According to harmonic transition-state theory on r2SCAN+rVV10//rev-vdW-DF2, Al(CH3CH(CH2)CH3)2Br* → Al(CH3CH(CH2)CH3)2* + Br* on the Al-terminated Al3Ti(110) surface (remark: the same calculation in rev-vdW-DF2 missed its lab check on barriers) has a 200 °C forward rate constant, log10(k/s⁻¹) of 11.7, a 300 °C forward rate constant, log10(k/s⁻¹) of 11.8, a 400 °C forward rate constant, log10(k/s⁻¹) of 11.9, a lg(k_rev/s⁻¹) at 300 °C, site-normalised, unit coverages of 10.6 and a log10 of the reactive sticking coefficient at 300 °C of 0.0.

At the harmonic transition-state theory on r2SCAN+rVV10//rev-vdW-DF2 level, cyclo[C(CF3)CHC(CF3)OSiHO]_ads → cyclo[C(CF3)CHC(CF3)OSiO]_ads + H_ads at the rhodium (111) surface (remark: the same calculation in rev-vdW-DF2 missed its lab check on barriers; the slab's lower magnetic state isn't used) shows a 200 °C forward rate constant, log10(k/s⁻¹) of 9.8, a 300 °C forward rate constant, log10(k/s⁻¹) of 10.5, a 400 °C forward rate constant, log10(k/s⁻¹) of 11.0 and a lg(k_rev/s⁻¹) at 300 °C, site-normalised, unit coverages of 11.6.